First-principles data

Crystal	Space group	System	Functional	Result
ordered In0.25Ga0.625Al0.125N	Cm	+4.5% biaxial (100) strain at constant perpendicular cell length	GFN1-xTB (tight binding)	elastic strain energy 34.03 meV per atom; direction-averaged in-plane stress σip (positive for tension) 7.949 GPa
AlGa2Sb3	P3m1	biaxially strained by +2% in the (10-10) plane	PET-MAD-S 1.6 (machine-learned potential)	elastic strain energy 7.811 meV per atom; direction-averaged in-plane stress σip (positive for tension) 2.070 GPa
Sn3S2Se4	C2/m	+1.5% biaxial (100) strain at constant perpendicular cell length	PBE+D3(BJ)	elastic strain energy 3.169 meV per atom; direction-averaged in-plane stress σip (positive for tension) 1.502 GPa
Cu3TaTe3Se	R3m	-1.2% biaxial strain in the (10-10) plane	PET-OMat-S+D3(BJ) (machine-learned potential)	elastic strain energy 1.523 meV per atom; direction-averaged in-plane stress σip (positive for tension) -0.918 GPa
AlIn2P2Sb	I-4m2	biaxially strained by +0.75% in the (001) plane	DFT-r2SCAN	elastic strain energy 0.842 meV per atom; direction-averaged in-plane stress σip (positive for tension) 0.682 GPa
InY3N4	R-3m	-0.8% axial strain in the [0001] direction	DFT (LDA)	elastic strain energy 0.849 meV per atom; uniaxial tensile stress (negative in compression) -2.397 GPa
Na2O	Fm-3m	+2.4% biaxial strain in the (110) plane	DFT-PBE	elastic strain energy 4.599 meV per atom; direction-averaged in-plane stress σip (positive for tension) 2.031 GPa
ordered CdSn0.5Ge0.5O3	R3	biaxially strained by +0.5% in the (0001) plane	PET-MAD-S 1.6 (machine-learned potential)	elastic strain energy 0.649 meV per atom; direction-averaged in-plane stress σip (positive for tension) 1.854 GPa
SnPbSeTe	P4/mmm	+1% axial strain in the [110] direction	DFT (LDA)	elastic strain energy 1.159 meV per atom; uniaxial tensile stress (negative in compression) 1.365 GPa
ordered Ga0.5Al0.5N	Pmn21	biaxially strained by -0.8% in the (001) plane	SevenNet-0+D3(BJ) (machine-learned potential)	elastic strain energy 1.900 meV per atom; direction-averaged in-plane stress σip (positive for tension) -3.502 GPa
NiAuSn6Bi2	C2	-2.25% biaxial strain in the (010) plane	PET-OMat-S (machine-learned potential)	elastic strain energy 7.931 meV per atom; direction-averaged in-plane stress σip (positive for tension) -2.195 GPa
Ni3Pd2PtCo2	Pmm2	shear strain of +3% between the [001] and [100] directions	EAM (force field)	elastic strain energy 3.118 meV per atom; stress in shear 2.683 GPa
ordered In0.75Ga0.25Se0.75S0.25	P3m1	biaxially strained by -1.5% in the (0001) plane	PET-MAD-S 1.6+D3(BJ) (machine-learned potential)	elastic strain energy 3.735 meV per atom; direction-averaged in-plane stress σip (positive for tension) -1.514 GPa
Ag2GeO2	C2/c	+2% axial strain in the [001] direction	MACE-MPA-0 (machine-learned potential)	elastic strain energy 1.853 meV per atom; uniaxial tensile stress (negative in compression) 1.742 GPa
Ni2PtPd	C2/m	-3% biaxial strain in the (001) plane, other dimensions held	EAM (force field)	elastic strain energy 34.30 meV per atom; direction-averaged in-plane stress σip (positive for tension) -15.43 GPa
RbCsO	F-43m	biaxially strained by -1% in the (001) plane	SevenNet-l3i5 (machine-learned potential)	elastic strain energy 1.104 meV per atom; direction-averaged in-plane stress σip (positive for tension) -0.619 GPa
Sn3SiO8	P2	+3% uniaxial strain along [100]	DFT-PBEsol	elastic strain energy 5.494 meV per atom; uniaxial tensile stress (negative in compression) 5.729 GPa
CoVSi	F-43m	biaxially strained by +3% in the (001) plane	DFT-r2SCAN	elastic strain energy 26.82 meV per atom; direction-averaged in-plane stress σip (positive for tension) 10.62 GPa
HfSnS2Se2	Cm	+2.4% biaxial strain in the (001) plane, other dimensions held	MACE-MPA-0 (machine-learned potential)	elastic strain energy 7.026 meV per atom; direction-averaged in-plane stress σip (positive for tension) 1.718 GPa
GaB4N3P2	R3m	biaxially strained by +1% in the (0001) plane	DFT-PBEsol	elastic strain energy 2.573 meV per atom; direction-averaged in-plane stress σip (positive for tension) 4.598 GPa
Mo2SeTe3	P3m1	+1.6% uniaxial strain along [0001], other dimensions held	rev-vdW-DF2	elastic strain energy 0.680 meV per atom; uniaxial tensile stress (negative in compression) 0.664 GPa
Pt3Mg2O8	R-3m	+3% biaxial (10-10) strain at constant perpendicular cell length	DFT-PBEsol	elastic strain energy 18.64 meV per atom; direction-averaged in-plane stress σip (positive for tension) 8.393 GPa
TaSnS4	-	sheet, -1.2% biaxial strain in its plane	MACE-MPA-0 (machine-learned potential)	elastic strain energy 2.793 meV per atom; mean in-plane 2D stress (positive = tensile) -0.973 N/m
MoNbSe2Te2	-	two-dimensional structure, +3% in-plane biaxial strain	MACE-MPA-0 (machine-learned potential)	elastic strain energy 14.30 meV per atom; mean in-plane 2D stress (positive = tensile) 1.976 N/m